Task: estimate the r2SCAN result for LiRhSc2 in Fm-3m.
Answer: mean atomic volume 17 Å^3/atom